DFT results

| Formula | System | Theory | Remark | Length of the breaking Cl-Si bond in the transition state [Å] | Imaginary frequency of the transition state (magnitude, rigid slab) [cm^-1] | Total net Bader charge of the adsorbed species in the TS geometry [e] | Zero-point energy correction to the forward activation energy [eV] |
|---|---|---|---|---|---|---|---|
| the reaction Si2Cl6* → SiCl2SiCl3* + Cl* on Si-terminated tetragonal MoSi2(112) precovered with 16.9 Si per nm² | 1.24 nm² cell | rev-vdW-DF2 | the layer has a lower arrangement that the search missed; the surface itself rearranges; counts from the reactant's rearranged layer; DFT didn't follow the whole path | 2.14 | 31 | -0.39 | -0.02 |